Relaxed structures from a DFT study of Te on P's site at the P core of the 90° Shockley partial in InP (F-43m)

They can include metastable forms and reference structures, such as a clean host or a free molecule. Learned potentials proposed many of the starting structures, and made any amorphous part.

The defect in the dipole's cell (In288P287Te, charge -1), relaxed in r2SCAN:
576
Lattice="20.4103 -20.5032 0.021 22.9027 20.5032 -0.0398 0 0 16.707" pbc="T T T"
P 21.243 -17.518 0.047
In 23.635 -16.653 0.034
P 16.292 -14.088 0.033
P 23.522 -14.094 0.017
In 18.713 -13.234 0.026
P 11.415 -10.666 0.035
P 18.679 -10.672 0.015
In 13.843 -9.797 0.014
In 21.094 -9.821 0.006
In 8.95 -6.365 0.028
In 16.331 -6.395 0.001
In 30.708 -6.441 -0.004
P 37.714 -3.937 0.027
P 8.855 -3.812 0.028
In 3.978 -2.982 0.036
P 39.805 -0.454 0.013
In 8.195 0.405 0.046
In 39.351 3.854 0.031
P 17.441 6.448 -0.012
P 24.589 6.427 -0.016
P 31.867 6.408 0.038
In 19.829 7.292 -0.015
In 27.006 7.278 -0.004
In 34.319 7.254 0.02
P 19.838 9.841 -0.002
P 27.047 9.835 -0.004
In 15.045 10.632 0.008
In 22.235 10.694 -0.006
In 29.465 10.695 0.006
P 22.188 13.247 0.005
P 29.438 13.254 -0.005
In 17.402 14.024 0.003
In 24.591 14.102 -0.002
P 24.472 16.655 0.002
In 19.66 17.489 0.007
P 3.595 -0.441 0.112
In 1.188 0.435 0.084
P 36.939 2.924 0.068
P 15.011 13.177 0.053
In 33.204 -3.14 0.244
In 14.544 0.594 0.193
In 31.712 3.867 0.269
P 33.953 -0.664 0.891
In 12.059 0.594 1.467
P 35.988 -0.635 1.831
P 12.753 -3.719 1.936
P 29.989 -0.501 1.918
In 12.672 -6.296 2.041
P 27.213 -3.866 2.042
In 29.614 -3.05 2.044
P 22.928 -0.427 2.039
In 25.367 0.443 1.961
P 11.428 3.036 2.014
P 25.672 2.993 2.047
In 6.766 3.896 2.044
In 13.789 3.941 2.041
In 9.071 7.278 2.027
In 20.06 -16.646 2.135
P 19.92 -14.092 2.113
P 27.088 -14.061 2.071
In 15.039 -13.267 2.121
In 22.326 -13.24 2.103
P 15.035 -10.687 2.108
P 22.287 -10.683 2.092
P 29.449 -10.685 2.068
In 31.861 -9.909 2.072
In 10.216 -9.758 2.129
In 17.463 -9.825 2.104
In 24.687 -9.822 2.085
P 31.845 -7.375 2.068
P 17.512 -7.258 2.103
P 24.716 -7.267 2.075
P 10.231 -7.174 2.114
In 19.938 -6.405 2.089
In 27.117 -6.425 2.066
P 5.232 -3.818 2.135
P 20.087 -3.844 2.087
In 36.528 -3.146 2.126
In 22.509 -2.968 2.059
In 15.277 -2.927 2.06
P 15.905 -0.442 2.115
In 18.273 0.43 2.1
In 40.879 0.439 2.126
P 4.406 2.976 2.097
P 18.501 2.986 2.073
In 35.551 3.726 2.104
In 28.112 3.829 2.071
In 20.89 3.863 2.073
P 35.51 6.32 2.093
P 20.998 6.42 2.079
P 28.232 6.398 2.072
P 13.844 6.473 2.07
In 16.247 7.266 2.078
In 23.398 7.285 2.08
In 30.655 7.28 2.137
P 16.246 9.809 2.095
P 23.433 9.842 2.087
P 30.697 9.849 2.1
In 18.634 10.671 2.093
In 25.843 10.702 2.089
P 18.583 13.22 2.111
P 25.813 13.26 2.092
In 20.97 14.088 2.094
In 28.228 14.128 2.093
P 20.843 16.641 2.104
In 23.23 17.508 2.087
P 22.874 20.056 2.096
P 17.656 -17.511 2.151
In 34.234 -6.571 2.198
In 7.654 -2.917 2.16
In 4.819 0.433 2.175
P 33.02 2.882 2.235
P 7.267 -0.378 2.273
P 34.182 -4.041 2.362
In 32.293 0.403 2.525
P 12.324 -0.421 3.858
In 28.806 0.415 3.982
P 30.625 -4.093 4.111
P 23.665 -3.85 4.144
In 26.069 -2.991 4.125
In 11.647 -2.884 4.097
P 26.419 -0.443 4.096
P 39.575 -0.441 4.124
In 37.088 0.402 4.135
P 14.922 2.973 4.115
In 10.274 3.934 4.116
In 24.486 3.858 4.147
P 10.261 6.474 4.116
P 21.243 -17.522 4.222
In 23.639 -16.663 4.208
P 16.276 -14.109 4.205
P 23.509 -14.109 4.191
In 18.697 -13.252 4.198
In 25.904 -13.256 4.177
P 11.419 -10.679 4.207
P 18.673 -10.691 4.187
P 25.85 -10.705 4.171
In 28.248 -9.881 4.16
In 13.834 -9.769 4.188
In 21.086 -9.835 4.179
P 21.131 -7.276 4.171
P 28.238 -7.341 4.155
P 13.859 -7.185 4.161
In 30.654 -6.612 4.161
In 16.309 -6.366 4.188
In 23.535 -6.407 4.159
In 9.033 -6.238 4.209
P 16.427 -3.803 4.19
P 9.073 -3.634 4.215
In 3.941 -2.988 4.21
In 18.893 -2.965 4.171
P 3.55 -0.446 4.204
P 19.355 -0.433 4.227
In 1.141 0.428 4.208
In 14.718 0.401 4.192
In 21.783 0.437 4.163
P 29.339 2.941 4.15
P 22.072 2.989 4.155
P 36.847 2.96 4.173
P 7.885 3.101 4.152
In 17.307 3.837 4.153
In 39.286 3.83 4.171
P 17.405 6.395 4.17
P 24.61 6.42 4.158
P 31.867 6.367 4.223
In 34.305 7.237 4.187
In 12.658 7.283 4.159
In 19.797 7.263 4.168
In 27.029 7.282 4.163
P 12.644 9.818 4.158
P 19.82 9.819 4.183
P 27.078 9.85 4.169
In 15.054 10.604 4.196
In 22.216 10.685 4.175
In 29.496 10.743 4.186
P 15.029 13.135 4.245
P 22.169 13.24 4.185
P 29.51 13.32 4.174
In 17.384 14.064 4.203
In 24.571 14.097 4.176
P 24.441 16.65 4.179
In 19.622 17.519 4.179
P 37.678 -3.887 4.255
In 31.829 3.787 4.308
In 32.921 -3.156 4.413
In 8.381 0.587 4.398
P 32.198 -0.661 4.924
In 10.861 0.589 5.663
P 30.159 -0.67 5.856
In 27.094 -6.463 6.245
P 20.097 -3.851 6.247
P 27.153 -3.91 6.221
In 29.552 -3.163 6.181
In 22.52 -2.98 6.242
P 22.944 -0.441 6.246
In 40.786 0.42 6.241
In 25.352 0.451 6.225
P 11.44 3.038 6.181
P 18.474 2.979 6.247
P 25.682 2.998 6.235
In 20.876 3.845 6.237
In 28.125 3.843 6.224
In 13.827 3.861 6.22
P 13.839 6.415 6.232
P 20.994 6.405 6.249
In 9.069 7.268 6.216
In 23.396 7.271 6.243
P 22.839 20.074 6.241
P 17.598 -17.522 6.303
In 20.014 -16.669 6.298
P 19.9 -14.109 6.289
P 27.085 -14.072 6.277
In 22.308 -13.258 6.279
In 15.068 -13.231 6.294
P 15.051 -10.661 6.271
P 22.27 -10.699 6.271
P 29.446 -10.693 6.25
In 31.852 -9.891 6.271
In 10.218 -9.77 6.297
In 17.477 -9.819 6.275
In 24.668 -9.838 6.256
P 31.832 -7.359 6.273
P 17.525 -7.259 6.261
P 24.69 -7.285 6.251
P 10.233 -7.184 6.293
In 34.224 -6.536 6.335
In 19.948 -6.407 6.259
In 12.672 -6.302 6.274
P 5.209 -3.842 6.283
P 12.743 -3.718 6.277
In 36.447 -2.995 6.323
In 7.62 -2.923 6.28
In 15.247 -2.912 6.302
P 36.055 -0.457 6.255
P 7.009 -0.436 6.326
In 4.643 0.422 6.319
In 18.116 0.433 6.301
P 4.395 2.979 6.278
In 35.634 3.824 6.303
In 6.766 3.883 6.267
P 28.232 6.407 6.252
P 35.554 6.394 6.27
In 16.231 7.253 6.262
In 30.662 7.267 6.3
P 16.241 9.799 6.29
P 23.43 9.829 6.256
P 30.699 9.841 6.273
In 18.624 10.679 6.27
In 25.839 10.685 6.254
P 18.573 13.23 6.293
P 25.804 13.243 6.256
In 20.957 14.107 6.269
In 28.214 14.111 6.253
P 20.822 16.662 6.273
In 23.211 17.526 6.262
P 34.151 -4.013 6.422
P 15.657 -0.376 6.416
P 33.196 2.964 6.352
In 33.632 0.449 6.687
P 10.584 -0.439 8.035
In 29.164 0.397 8.136
P 26.648 -0.443 8.225
In 25.891 -13.217 8.35
P 25.855 -10.673 8.346
In 28.259 -9.853 8.336
P 28.257 -7.31 8.337
P 13.893 -7.234 8.338
In 23.539 -6.404 8.344
P 30.657 -3.968 8.312
P 16.482 -3.844 8.345
P 23.684 -3.842 8.333
In 18.925 -2.987 8.344
In 26.094 -2.968 8.316
In 11.274 -2.906 8.268
P 19.36 -0.453 8.335
In 21.763 0.439 8.315
P 7.941 2.979 8.334
P 22.058 2.989 8.326
P 29.395 2.954 8.277
P 15.002 3.107 8.333
In 10.299 3.894 8.28
In 17.374 3.906 8.341
In 24.471 3.864 8.313
P 10.259 6.44 8.299
P 17.44 6.448 8.35
P 24.594 6.42 8.335
In 12.659 7.252 8.319
In 19.828 7.293 8.339
In 27.014 7.268 8.337
P 12.65 9.791 8.326
P 27.05 9.828 8.346
In 22.232 10.701 8.343
P 22.182 13.254 8.348
P 29.439 13.255 8.348
In 24.584 14.108 8.343
P 24.462 16.661 8.337
P 21.229 -17.526 8.38
In 23.621 -16.665 8.379
P 16.279 -14.104 8.384
P 23.509 -14.107 8.366
In 18.696 -13.247 8.38
P 11.419 -10.678 8.39
P 18.671 -10.683 8.368
In 13.843 -9.805 8.366
In 21.086 -9.828 8.36
P 21.129 -7.267 8.353
In 30.657 -6.502 8.352
In 8.952 -6.367 8.382
In 16.332 -6.398 8.354
P 37.634 -3.855 8.413
P 8.857 -3.813 8.383
In 3.968 -2.978 8.379
P 3.557 -0.441 8.439
P 39.674 -0.437 8.356
In 37.197 0.336 8.44
In 1.134 0.423 8.38
In 8.197 0.405 8.398
P 36.863 2.925 8.375
In 31.878 3.768 8.401
In 39.272 3.829 8.362
P 31.883 6.357 8.38
In 34.314 7.236 8.367
P 19.838 9.842 8.351
In 15.039 10.648 8.373
In 29.465 10.697 8.355
P 14.991 13.19 8.421
In 17.357 14.101 8.37
In 19.596 17.52 8.359
In 33.005 -3.072 8.493
In 14.543 0.596 8.547
P 33.666 -0.71 8.869
In 12.059 0.596 9.822
P 12.754 -3.721 10.289
P 29.985 -0.515 10.344
In 25.395 0.43 10.312
P 27.089 -14.062 10.423
P 22.283 -10.688 10.445
P 29.454 -10.681 10.42
In 31.866 -9.89 10.428
In 24.681 -9.828 10.44
P 31.855 -7.358 10.423
P 24.706 -7.274 10.432
In 19.941 -6.405 10.444
In 27.107 -6.433 10.424
In 12.673 -6.298 10.391
P 27.195 -3.878 10.412
P 20.093 -3.845 10.443
In 29.593 -3.054 10.407
In 22.519 -2.97 10.418
In 15.278 -2.928 10.411
P 22.945 -0.43 10.394
In 18.274 0.427 10.449
In 40.885 0.426 10.424
P 4.4 2.976 10.442
P 11.428 3.038 10.371
P 18.503 2.984 10.426
P 25.681 2.985 10.386
In 28.124 3.816 10.361
In 6.762 3.895 10.395
In 13.788 3.945 10.397
In 20.892 3.86 10.421
P 35.52 6.295 10.443
P 21.001 6.416 10.427
P 28.238 6.389 10.414
P 13.843 6.477 10.427
In 9.072 7.282 10.381
In 16.244 7.276 10.436
In 23.399 7.285 10.424
In 30.662 7.273 10.445
P 23.434 9.842 10.433
P 30.7 9.844 10.444
In 18.629 10.683 10.437
In 25.842 10.704 10.432
P 18.578 13.231 10.438
P 25.811 13.263 10.436
In 20.964 14.097 10.435
In 28.226 14.131 10.441
P 20.839 16.645 10.426
In 23.225 17.509 10.423
P 22.885 20.057 10.421
P 17.644 -17.519 10.466
In 20.044 -16.656 10.47
P 19.919 -14.098 10.462
In 15.039 -13.274 10.474
In 22.323 -13.245 10.454
P 15.038 -10.691 10.461
In 10.219 -9.764 10.478
In 17.464 -9.825 10.458
P 17.514 -7.258 10.457
P 10.233 -7.178 10.468
In 34.222 -6.452 10.54
P 5.228 -3.814 10.479
In 7.65 -2.915 10.508
In 36.485 -2.883 10.506
P 15.905 -0.443 10.466
In 4.801 0.431 10.504
P 33.049 2.837 10.516
In 35.583 3.68 10.48
P 16.243 9.819 10.454
P 34.155 -3.923 10.619
P 7.253 -0.377 10.617
P 36.024 -0.399 10.551
In 32.392 0.313 10.754
P 12.323 -0.422 12.21
In 11.644 -2.885 12.448
In 28.813 0.402 12.368
In 37.454 0.39 12.417
In 31.692 3.855 12.383
P 23.513 -14.108 12.543
In 25.907 -13.253 12.529
In 18.721 -13.233 12.55
P 18.685 -10.676 12.541
P 25.856 -10.702 12.525
In 28.254 -9.875 12.512
In 13.836 -9.767 12.535
In 21.097 -9.825 12.534
P 21.137 -7.268 12.528
P 28.245 -7.336 12.511
P 13.859 -7.183 12.513
In 30.659 -6.597 12.511
In 16.309 -6.365 12.539
In 23.541 -6.402 12.518
P 30.64 -4.079 12.475
P 37.717 -3.884 12.528
P 16.427 -3.802 12.543
P 23.673 -3.847 12.511
In 18.893 -2.964 12.523
In 26.079 -2.991 12.499
P 3.561 -0.445 12.549
P 26.421 -0.442 12.472
In 1.155 0.431 12.537
In 14.718 0.4 12.543
In 21.782 0.438 12.507
P 29.277 2.947 12.493
P 36.961 2.95 12.534
P 14.923 2.972 12.468
P 22.077 2.99 12.503
P 7.882 3.104 12.505
In 17.309 3.836 12.505
In 10.271 3.94 12.47
In 24.493 3.859 12.484
In 39.357 3.858 12.516
P 17.408 6.394 12.52
P 24.61 6.422 12.504
P 10.263 6.481 12.471
In 34.331 7.23 12.514
In 12.659 7.295 12.514
In 19.799 7.261 12.514
In 27.025 7.287 12.493
P 12.647 9.831 12.514
P 19.823 9.816 12.52
P 27.076 9.854 12.515
In 15.048 10.648 12.543
In 22.218 10.685 12.52
In 29.496 10.741 12.529
P 22.172 13.239 12.524
P 29.508 13.319 12.523
In 17.396 14.078 12.531
In 24.572 14.097 12.523
P 24.443 16.65 12.518
In 19.671 17.511 12.532
P 21.237 -17.52 12.563
In 23.635 -16.664 12.555
P 16.306 -14.085 12.558
P 11.421 -10.684 12.561
In 9.03 -6.237 12.558
P 9.069 -3.633 12.566
In 3.942 -2.988 12.557
P 19.354 -0.433 12.576
P 39.865 -0.442 12.579
P 31.868 6.398 12.562
P 15.024 13.186 12.576
In 32.947 -3.142 12.722
In 8.371 0.588 12.745
P 32.277 -0.647 13.346
In 10.854 0.589 14.011
P 30.218 -0.632 14.25
In 29.607 -3.124 14.548
P 36.343 -0.509 14.544
P 11.437 3.037 14.532
P 19.921 -14.092 14.644
P 27.09 -14.065 14.631
In 15.103 -13.195 14.642
In 22.328 -13.244 14.634
P 22.285 -10.685 14.625
P 29.457 -10.677 14.604
P 15.061 -10.636 14.625
In 31.862 -9.867 14.626
In 10.217 -9.767 14.644
In 17.49 -9.805 14.628
In 24.684 -9.824 14.61
P 24.71 -7.27 14.608
P 31.857 -7.328 14.625
P 10.23 -7.181 14.644
P 17.528 -7.248 14.615
In 19.951 -6.4 14.614
In 27.115 -6.445 14.601
In 12.67 -6.3 14.626
P 27.204 -3.89 14.59
P 5.206 -3.842 14.636
P 20.093 -3.846 14.603
P 12.74 -3.717 14.629
In 36.573 -3.064 14.63
In 22.514 -2.975 14.598
In 7.617 -2.922 14.632
P 22.924 -0.435 14.6
In 25.322 0.463 14.572
P 4.39 2.983 14.631
P 18.479 2.979 14.597
P 25.669 3.008 14.587
In 20.881 3.847 14.586
In 6.763 3.888 14.621
In 13.825 3.859 14.572
In 28.097 3.883 14.569
In 35.944 3.91 14.645
P 13.839 6.414 14.582
P 20.995 6.407 14.6
P 28.214 6.434 14.602
P 35.579 6.434 14.631
In 9.073 7.28 14.571
In 16.23 7.257 14.608
In 23.397 7.273 14.592
In 30.641 7.274 14.643
P 16.241 9.805 14.625
P 23.429 9.831 14.606
P 30.697 9.846 14.623
In 18.633 10.662 14.611
In 25.839 10.686 14.605
P 18.593 13.21 14.614
P 25.801 13.244 14.608
In 20.978 14.087 14.622
In 28.213 14.11 14.605
P 20.862 16.638 14.624
In 23.246 17.516 14.621
P 22.978 20.072 14.637
P 17.644 -17.508 14.672
In 20.051 -16.65 14.66
In 34.249 -6.497 14.686
In 15.244 -2.912 14.653
P 7.006 -0.434 14.679
In 4.639 0.425 14.674
In 18.115 0.434 14.65
In 40.984 0.453 14.65
Te 33.219 2.909 14.725
P 34.215 -3.949 14.764
P 15.657 -0.376 14.767
In 33.978 0.125 15.09
P 10.582 -0.438 16.386
In 29.098 0.424 16.465
In 11.272 -2.904 16.621
P 26.609 -0.428 16.574
In 37.405 0.369 16.646
P 29.317 2.979 16.648
In 10.297 3.893 16.631
In 25.905 -13.199 16.704
P 25.877 -10.65 16.701
In 28.282 -9.821 16.69
P 21.135 -7.26 16.707
P 28.304 -7.267 16.691
P 13.89 -7.229 16.691
In 23.545 -6.398 16.696
P 30.788 -3.877 16.677
P 16.476 -3.842 16.699
P 23.686 -3.837 16.684
In 18.918 -2.984 16.697
In 26.094 -2.962 16.662
P 19.35 -0.45 16.69
In 21.748 0.447 16.669
P 7.939 2.98 16.686
P 22.057 2.996 16.683
P 15.003 3.105 16.683
In 17.375 3.906 16.69
In 24.47 3.873 16.674
P 10.259 6.439 16.651
In 12.66 7.249 16.669
P 12.652 9.789 16.676
